r²SCAN gives Zr4NiSb (space group No. 124) (without spin polarization) a theoretical VBM–CBM gap of 0.0 eV. r²SCAN gives Ca3SbBO3 (space group No. 194) a theoretical VBM–CBM gap of 2.5 eV.